First-principles data

We ran r²SCAN on an O atom (bonded to 2 Ga and 2 Zn; 2.72 Å from the defect) at an O vacancy holding one H (charge -1; as H on metal; the missing O was bonded to 2 In, 1 Ga and 1 Zn; nearest metals Zn at 1.7 Å, Ga at 1.7 Å, In at 2.0 Å, In at 2.3 Å and Zn at 3.2 Å) in amorphous InGaZnO4 (cooled at 3 K/ps) (remark: such values missed their lab check; a learned potential made the glass; it may ionize in a larger cell; metals trap two of the electrons, and in HSE06 such forms are almost never as stable as charge +1) and found that its quadrupole coupling C_Q of ¹⁷O is 3.45 MHz and its field-gradient asymmetry η is 0.77.